{"formula": "amorphous Al₂O₃ surface with an OH density of 7.2 nm⁻²", "case": "reaction O-H* + Zr(NMe2)4 → O-Zr(NMe2)3* + HNMe2 (Zr(NMe2)4 = tetrakis(dimethylamido)zirconium), 10 Pa gas pressure, 1.11 nm² cell", "xc": "transition-state theory on HSE06-D3(BJ)//r2SCAN+rVV10", "remark": "r2SCAN+rVV10 missed its lab check on sticking probabilities; crowded by its periodic images; includes a surface proton's move; one patch of a glass that a learned potential made; the slab has a lower form", "Arrhenius Ea of the reaction from the adsorbed state at 250 °C [eV]": 0.14, "log10 of the first-order rate constant for reaction of the adsorbed species, in s⁻¹, at 250 °C": 10.4}
{"formula": "amorphous SiO₂ surface with an OH density of 4.1 nm⁻²", "case": "reaction O-H* + Mo(PhEt)2 → O-Mo(PhEt)(PhEt·H)* (Mo(PhEt)2 = bis(ethylbenzene)molybdenum) at a full inhibitor layer of (dimethylamino)trimethylsilane (bound by SiMe3(NMe2) + H* → SiC3H9* + C2H7N; 2.8 per nm²), 10 Pa gas pressure, 1.45 nm² cell", "xc": "transition-state theory on rev-vdW-DF2//r2SCAN+rVV10", "remark": "not checked against measurements; a spectator ligand has slipped on or left its metal; an unconfirmed saddle; one patch of a glass that a learned potential made; the slab has a lower form; with estimated vibrations", "Arrhenius Ea of the reaction from the adsorbed state at 250 °C [eV]": 3.64, "log10 of the first-order rate constant for reaction of the adsorbed species, in s⁻¹, at 250 °C": -22.3, "base-10 logarithm of the reverse rate coefficient in s⁻¹ at 250 °C": 10.7, "log10 of the site-normalized forward reaction rate in s⁻¹ at 250 °C, treating the reaction as irreversible": -31.8}
{"formula": "amorphous Si3N4 with 4.3 NH2 and 4.3 NH per nm²", "case": "reaction [C4H7O2]* + Mo(CO)6 → [C4H7O2]Mo(CO)5* + CO at a full inhibitor layer of butanoic acid (bound by nPrCOOH + NH2* → C4H7O2* + NH3; 4.3 per nm²), less one molecule per cell,, 1.16 nm² cell, gas at 10 Pa", "xc": "transition-state theory on ωB97M-V//r2SCAN+rVV10", "remark": "not checked against measurements; its edge-sharing tetrahedra may be unusually reactive; one patch of a glass that a learned potential made; the slab has a lower form; with estimated vibrations", "Arrhenius Ea of the reaction from the adsorbed state at 250 °C [eV]": 1.32, "log10 of the first-order rate constant for reaction of the adsorbed species, in s⁻¹, at 250 °C": -0.4, "base-10 logarithm of the reverse rate coefficient in s⁻¹ at 250 °C": 8.0, "log10 of the fraction of impinging molecules that react at 250 °C": -11.2}
{"formula": "amorphous HfO2 with 6.7 OH per nm²", "case": "reaction [C4H4N]* + HfCp(NMe2)3 → NMe2* + [C4H4N]Hf(C5H5)(NMe2)2 (HfCp(NMe2)3 = (cyclopentadienyl)tris(dimethylamido)hafnium) at a full inhibitor layer of pyrrole (bound by pyrrole + OH* → C4H4N* + H2O; 3.3 per nm²), 1.19 nm² cell, gas at 10 Pa", "xc": "transition-state theory on rev-vdW-DF2//r2SCAN+rVV10", "remark": "not checked against measurements; an unconfirmed saddle; one patch of a glass that a learned potential made; with estimated vibrations", "Arrhenius Ea of the reaction from the adsorbed state at 250 °C [eV]": 1.44, "log10 of the first-order rate constant for reaction of the adsorbed species, in s⁻¹, at 250 °C": -4.4, "base-10 logarithm of the reverse rate coefficient in s⁻¹ at 250 °C": -0.9, "log10 of the fraction of impinging molecules that react at 250 °C": -16.2}